Calculated properties

* fluorinated α-Al2O3(0001), with 15.3 F per nm², ligand transfer F* + BCl3 → Cl* + BFCl2, which hands Cl to a top Al atom (originally bonded to 3 O and 3 F; already with 2 Cl in place of as many F), 1.37 nm² cell: r2SCAN+rVV10 ZPE(TS) − ZPE(adsorbed state) -0.05 eV, zero-point energy correction to the transition-state energy, relative to the separated reactants -0.04 eV, zero-point correction to the adsorption energy before reaction 0.01 eV
* clean (001) surface of silicon with 2×1 periodicity, reaction SiHCl3(g) → SiCl3* + H* (dissociative adsorption; SiCl3 goes to the Ge atom and H to the Si atom) at neighbouring atoms of two dimers in one row (bare Si and bare Ge), cell cross-section 2.36 nm² parallel to the surface: r2SCAN+rVV10 change in activation energy on including ZPE, with the adsorbed state as the initial state -0.06 eV, zero-point energy correction to the transition-state energy relative to the separated reactants -0.05 eV, zero-point energy correction to the adsorption energy before reaction 0.01 eV
* dimer-reconstructed Si(100)-(2×1) surface with each dimer atom capped by one Cl, etch step (*Ge)(*Si)SiCl2 + HCl(g) → (*Si)SiCl3 + *GeH (HCl breaking the Si-Ge back bond; once the site has reacted with 1 Cl2; Ge in place of one of the site's Si neighbours), simulation cell with a 1.18 nm² cross-section parallel to the surface: r2SCAN+rVV10 (remark: includes the strain of a crowded layer) ZPE(TS) − ZPE(adsorbed state) -0.05 eV, zero-point energy correction to the transition-state energy, relative to the separated reactants -0.01 eV, zero-point correction to the adsorption energy before reaction 0.03 eV, change in zero-point energy from the separated reactants to the product 0.08 eV
* α-cristobalite SiO2(101) with 4.9 single silanols per nm², etch step (*O)2ZrF2 + H2O(g) → (*O)ZrF2(OH)···*OH (H2O adding across the Zr-O back bond; once the site has reacted with 1 HF; Zr in place of the reacting Si atom; the site also has a dative bond to *OH), 1.63 nm² cell: r2SCAN+rVV10 ΔE_ZPE, adsorbed reactant to TS -0.12 eV, ZPE correction to the transition-state energy relative to the separated reactants -0.02 eV, ZPE correction to the reactant adsorption energy 0.1 eV, zero-point vibrational energy (ZPVE) contribution to the reaction energy from isolated reactants to product 0.05 eV
* otherwise hydrogen-covered 4H-SiC(000-1), reaction SiCl2(g) + CH3* → CH2(SiHCl2)* (insertion in a surface bond) at a surface C atom, neighbouring C capped by H, 0.98 nm² simulation cell: r2SCAN+rVV10 change in activation energy on including ZPE, with the adsorbed state as the initial state -0.09 eV, zero-point energy correction to the transition-state energy relative to the separated reactants -0.09 eV, zero-point energy correction to the adsorption energy before reaction 0.00 eV, zero-point correction to ΔE_rxn, from the separated reactants to the product -0.01 eV
* (111) surface of iridium carrying 3.9 O per nm² on the terrace, etch step *IrO + *O → IrO2(g) (the Ir is an adatom, and takes O from the terrace), simulation cell with a 1.02 nm² cross-section parallel to the surface: r2SCAN+rVV10 ZPE correction to Ea -0.03 eV
* clean (001) surface of germanium with 2×1 periodicity, reaction Al (adatom) + Ge (top layer) → Al (top layer) + Ge (adatom) (an adatom's exchange into the top layer), cell cross-section 2.56 nm² parallel to the surface: r2SCAN+rVV10 ΔE_ZPE of activation -0.01 eV, ZPE(final state) − ZPE(initial state) 0.00 eV
* β-Si₃N₄(0001) with mixed NH₂ (6.0 per nm²) and NH (6.0 per nm²) termination, reaction N-H* + MoCl5 → N-MoCl4* + HCl (first ligand exchange), cell cross-section 1.50 nm² parallel to the surface: r2SCAN+rVV10 change in activation energy on including ZPE, with the adsorbed state as the initial state -0.05 eV, zero-point energy correction to the transition-state energy relative to the separated reactants 0.00 eV, zero-point energy correction to the adsorption energy before reaction 0.04 eV
* clean bixbyite-type In₂O₃(111), etch step CH3Cl(g) → CH3 (on 1 O) + Cl (on 2 In) (CH3Cl breaking its C-Cl bond), computational cell spanning 1.78 nm² in the surface plane: r2SCAN+rVV10 ΔE_ZPE, adsorbed reactant to TS -0.04 eV, ZPE correction to the transition-state energy relative to the separated reactants -0.01 eV, ZPE correction to the reactant adsorption energy 0.04 eV, zero-point vibrational energy (ZPVE) contribution to the reaction energy from isolated reactants to product 0.06 eV
* H-passivated Ge(100)-(2×1), each dimer atom bonded to one H, reaction Ge-H* + Hf(NMe2)4 → Ge-NMe2* + HfH(NMe2)3 (ligand's swap with surface hydrogen), cell cross-section 1.28 nm² parallel to the surface: r2SCAN+rVV10 change in activation energy on including ZPE, with the adsorbed state as the initial state 0.00 eV, zero-point energy correction to the transition-state energy relative to the separated reactants 0.01 eV, zero-point energy correction to the adsorption energy before reaction 0.01 eV, ΔZPE of reaction (separated reactants → separated products) -0.01 eV
* NiAl(110) with 1.1 Br per nm² on its terrace, etch step *Al + *Br → AlBr(g) (the Al is an adatom, and takes Br from the terrace), 0.92 nm² cell: r2SCAN+rVV10 ZPE correction to Ea 0.00 eV, ZPE(separated products) − ZPE(reactants) -0.03 eV
* otherwise clean Si(001)-2×1, reaction Cl* + H* → HCl(g) (recombinative desorption) at the two atoms of one dimer (Si-Cl and Sn-H), 2.36 nm² cell: r2SCAN+rVV10 ΔE_ZPE of activation -0.08 eV, ΔE_ZPE of the reaction, with the products at infinite separation -0.05 eV